Calculated properties

At the r²SCAN+U level, Fe₂F₉ [R32, rhombohedral] shows a bulk modulus B of 30 GPa.